compound	symmetry	case	functional	remark	result
YRu2P2	#139	r2SCAN-relaxed structure	LAK	-	ballistic conductance per area (across the (001) plane) 0.565 ×10¹⁵ S/m²; ballistic conductance per area (across the (100) plane) 0.409 ×10¹⁵ S/m²; ballistic conductance per area (across the (110) plane) 0.391 ×10¹⁵ S/m²; ballistic conductance per area (across the (101) plane) 0.441 ×10¹⁵ S/m²; ballistic conductance per area (across the (111) plane) 0.418 ×10¹⁵ S/m²
Heusler Ni2CuSb	-	r2SCAN-relaxed structure	r²SCAN	the lattice has imaginary phonons at 295 K in one or more functionals	ballistic conductance per area (across the (001) plane) 1.00 ×10¹⁵ S/m²; ballistic conductance per area (across the (110) plane) 0.973 ×10¹⁵ S/m²; ballistic conductance per area (across the (111) plane) 0.986 ×10¹⁵ S/m²
LiPd2Sn	#225	r2SCAN-relaxed structure	LAK	the lattice has imaginary phonons at 295 K in one or more functionals	ballistic conductance per area (across the (001) plane) 0.907 ×10¹⁵ S/m²; ballistic conductance per area (across the (110) plane) 0.900 ×10¹⁵ S/m²; ballistic conductance per area (across the (111) plane) 0.920 ×10¹⁵ S/m²
LuIrGe	#62	r²SCAN geometry, b < a < c setting	r2SCAN + spin-orbit coupling	-	ballistic conductance per area (across the (001) plane) 0.193 ×10¹⁵ S/m²; ballistic conductance per area (across the (100) plane) 0.161 ×10¹⁵ S/m²; ballistic conductance per area (across the (010) plane) 0.218 ×10¹⁵ S/m²; ballistic conductance per area (across the (110) plane) 0.206 ×10¹⁵ S/m²; ballistic conductance per area (across the (101) plane) 0.190 ×10¹⁵ S/m²; ballistic conductance per area (across the (011) plane) 0.225 ×10¹⁵ S/m²
rock-salt LuS	#225	r2SCAN-relaxed structure	PBEsol	-	ballistic conductance per area (across the (001) plane) 0.733 ×10¹⁵ S/m²; ballistic conductance per area (across the (110) plane) 0.816 ×10¹⁵ S/m²; ballistic conductance per area (across the (111) plane) 0.846 ×10¹⁵ S/m²
Ta2CrB2	#127	r2SCAN-relaxed structure	r2SCAN + spin-orbit coupling	-	ballistic conductance per area (across the (001) plane) 0.270 ×10¹⁵ S/m²; ballistic conductance per area (across the (100) plane) 0.198 ×10¹⁵ S/m²; ballistic conductance per area (across the (110) plane) 0.204 ×10¹⁵ S/m²; ballistic conductance per area (across the (101) plane) 0.267 ×10¹⁵ S/m²; ballistic conductance per area (across the (111) plane) 0.262 ×10¹⁵ S/m²
Au3In2	P-3m1	r2SCAN structure	r2SCAN + spin-orbit coupling	the lattice has imaginary phonons at 295 K in one or more functionals	ballistic conductance per area (across the (0001) plane) 0.477 ×10¹⁵ S/m²; ballistic conductance per area (across the (10-10) plane) 0.590 ×10¹⁵ S/m²; ballistic conductance per area (across the (11-20) plane) 0.574 ×10¹⁵ S/m²; ballistic conductance per area (across the (10-11) plane) 0.576 ×10¹⁵ S/m²
La10Si8O3	#191	r2SCAN-relaxed structure	PBEsol	-	ballistic conductance per area (across the (0001) plane) 0.237 ×10¹⁵ S/m²; ballistic conductance per area (across the (10-10) plane) 0.213 ×10¹⁵ S/m²; ballistic conductance per area (across the (11-20) plane) 0.212 ×10¹⁵ S/m²; ballistic conductance per area (across the (10-11) plane) 0.243 ×10¹⁵ S/m²
ordered ZrSb0.5P0.5	#194	r2SCAN-relaxed structure	PBEsol	-	ballistic conductance per area (across the (0001) plane) 0.163 ×10¹⁵ S/m²; ballistic conductance per area (across the (10-10) plane) 0.197 ×10¹⁵ S/m²; ballistic conductance per area (across the (11-20) plane) 0.200 ×10¹⁵ S/m²; ballistic conductance per area (across the (10-11) plane) 0.197 ×10¹⁵ S/m²
C49 HfSi2	Cmcm	-	PBEsol	not checked against measurements	ballistic conductance per area (across the (001) plane) 0.401 ×10¹⁵ S/m²; ballistic conductance per area (across the (100) plane) 0.347 ×10¹⁵ S/m²; ballistic conductance per area (across the (010) plane) 0.225 ×10¹⁵ S/m²; ballistic conductance per area (across the (110) plane) 0.342 ×10¹⁵ S/m²; ballistic conductance per area (across the (101) plane) 0.372 ×10¹⁵ S/m²; ballistic conductance per area (across the (011) plane) 0.393 ×10¹⁵ S/m²
CsCl-type MgPd	#221	r2SCAN-relaxed structure	r2SCAN + spin-orbit coupling	the lattice has imaginary phonons at 295 K in one or more functionals	ballistic conductance per area (across the (001) plane) 0.859 ×10¹⁵ S/m²; ballistic conductance per area (across the (110) plane) 0.904 ×10¹⁵ S/m²; ballistic conductance per area (across the (111) plane) 0.981 ×10¹⁵ S/m²
La3Ni3Zn	#63	r2SCAN-relaxed structure, a < b < c	HSE06	-	ballistic conductance per area (across the (001) plane) 0.335 ×10¹⁵ S/m²; ballistic conductance per area (across the (100) plane) 0.452 ×10¹⁵ S/m²; ballistic conductance per area (across the (010) plane) 0.281 ×10¹⁵ S/m²; ballistic conductance per area (across the (110) plane) 0.433 ×10¹⁵ S/m²; ballistic conductance per area (across the (101) plane) 0.447 ×10¹⁵ S/m²; ballistic conductance per area (across the (011) plane) 0.322 ×10¹⁵ S/m²
Sc2Ru12P7	#174	r2SCAN-relaxed structure	LAK	-	ballistic conductance per area (across the (0001) plane) 0.408 ×10¹⁵ S/m²; ballistic conductance per area (across the (10-10) plane) 0.181 ×10¹⁵ S/m²; ballistic conductance per area (across the (11-20) plane) 0.182 ×10¹⁵ S/m²; ballistic conductance per area (across the (10-11) plane) 0.379 ×10¹⁵ S/m²
Pd3S	#63	structure optimized with r2SCAN, axes chosen so that a > c > b	r²SCAN	-	ballistic conductance per area (across the (111) plane) 0.247 ×10¹⁵ S/m²
BaAu2In2	Pnma	r2SCAN structure, axes b < a < c	PBEsol	-	ballistic conductance per area (across the (111) plane) 0.441 ×10¹⁵ S/m²
Ba5Ga5Pb	#187	r2SCAN-relaxed structure	PBEsol	-	ballistic conductance per area (across the (0001) plane) 0.190 ×10¹⁵ S/m²; ballistic conductance per area (across the (10-10) plane) 0.185 ×10¹⁵ S/m²; ballistic conductance per area (across the (11-20) plane) 0.196 ×10¹⁵ S/m²; ballistic conductance per area (across the (10-11) plane) 0.201 ×10¹⁵ S/m²